Calculated properties

Experimentally, Ca2YFe3Sn2O12 (garnet, Ia-3d) has a saturation moment per atom of 0.0125 μB (saturation moment per formula unit at 0 K). At the r²SCAN+U level, Ca₂YFe₃Sn₂O₁₂ (space group No. 1) shows a magnetic moment of 0.00 μ_B/atom. According to r²SCAN+rVV10, CsRbTl2Br8 (space group I-4) has a ΔE(VB1–VB2) of 0.00 eV. At the HSE06 level, KDyMo₂O₈ (space group No. 60) (remark: 4f levels left out) shows a theoretical Eg^dir of 5.01 eV. According to r2SCAN, KZn4AsP2 (space group R-3m) has a theoretical Eg^dir of 0.98 eV. At the r2SCAN level, Tl3AsO4 (space group P63) shows a modulus of rigidity of 8.8 GPa, an elastic modulus (E) of 20.8 GPa, a Poisson coefficient of 0.18, a mass per unit volume of 7.26 g/cm³, a bulk modulus B of 9.7 GPa and an elastic anisotropy index Aᵁ of 1.1. According to r2SCAN, Zr₅Ga₃ (space group No. 193) has a density of states at the Fermi level of 0.63 per eV per atom. According to r2SCAN, Sc3NiRh2Ga3 (space group P-62m) has a worst-axis ρ0λ of 19.5 ×10⁻¹⁶ Ω m². According to r2SCAN, Ba2Hf3O8 (space group C2/m) has a K0 of 112 GPa. At the r2SCAN level, Fr₂SeF₆ (space group No. 164) shows an electron effective mass in the ab plane of 1.3 m0 and an electron effective mass along the c axis of 5.9 m0. According to r²SCAN+U, CrSb(SeO3)4 (space group P21/c) has a shortest Se–O distance of 1.66 Å, a shortest Sb–O distance of 1.96 Å and a shortest Cr–O distance of 1.97 Å. At the r²SCAN+rVV10 level, Rb₂BiCuBr₆ (space group No. 225) shows an occupied Cu 3d band centre relative to the VBM of -1.33 eV, a number of electrons in occupied 4p states per Br atom of 5.5 and an occupied Br 4p band centre relative to the VBM of -3.19 eV. According to r²SCAN+rVV10, CaEu₂AsCl₃ (space group No. 123) has a mean Bader charge on calcium atoms of 1.51 e, a mean Bader charge on europium atoms of 1.46 e, a mean Bader charge on arsenic atoms of -1.92 e and a mean Bader charge on chlorine atoms of -0.84 e.